Relaxed structures from a DFT study of the gas-phase oxidative addition Ni(CO)3 + HBr → NiHBr(CO)3

They can include metastable forms and fragments. Learned potentials proposed many of the starting structures.

A free molecule (1 Br, 3 C, 1 H, 1 Ni and 3 O atoms, singlet), relaxed in ωB97X-D3(BJ):
9
pbc="F F F"
Ni 0.012 -0.003 -0.016
Br -1.384 0.377 1.84
C -1.204 -1.155 -0.837
O -1.965 -1.848 -1.304
C 0.044 1.799 -0.494
O 0.038 2.899 -0.75
C 1.391 -0.708 1.025
O 2.203 -1.129 1.687
H 0.866 -0.232 -1.15

An intermediate (1 Br, 3 C, 1 H, 1 Ni and 3 O atoms, singlet), relaxed in ωB97X-D3(BJ):
9
pbc="F F F"
Ni -0.125 -0.022 0.009
C 0.081 -1.219 -1.344
O 0.141 -2.004 -2.166
C 0.177 -0.6 1.707
O 0.295 -1.002 2.765
C -1.613 1.032 -0.159
O -2.55 1.667 -0.26
Br 1.838 1.79 -0.422
H 1.758 0.357 -0.131
